Calculated properties

r2SCAN+rVV10 gives monoclinic YAuSnTe<sub>3</sub> (No. 11) a mean Bader effective charge Q<sub>B</sub> of Y of 1.82 e, a mean Bader effective charge Q<sub>B</sub> of Au of -0.35 e, a mean Bader effective charge Q<sub>B</sub> of Sn of 0.82 e and a mean Bader effective charge Q<sub>B</sub> of Te of -0.76 e.

r2SCAN+U predicts that trigonal YCr(PO<sub>4</sub>)<sub>2</sub> (No. 164) has a Pugh ratio (K/G) of 2.20, a compressional wave velocity of 7.41 km/s, a shear wave velocity of 3.94 km/s, a Debye sound velocity v<sub>D</sub> of 4.40 km/s, a characteristic Debye temperature Θ of 575 K and a κ<sub>ph</sub>,min of 1.6 W/(m·K).

r2SCAN predicts that CsCu2H3 (Cmcm) has a mean Bader effective charge Q<sub>B</sub> of Cs of 0.78 e, a mean Bader effective charge Q<sub>B</sub> of Cu of 0.23 e and a mean Bader effective charge Q<sub>B</sub> of H of -0.41 e.

r2SCAN gives Cs2LaPuO6 (Fm-3m) an atomic volume of 17.8 Å³ per atom.